DFT results

r2SCAN run on rock-salt AgCl in Fm-3m, started as rocksalt finished: static dielectric constant = 10.9 [measured: static permittivity = 12.3 (rock salt (B1), at 1 MHz)]
PBE run on rhombohedral LiBiTe₂ in R-3m, no. 166 (remark: doubtful) finished: static dielectric constant = 120.1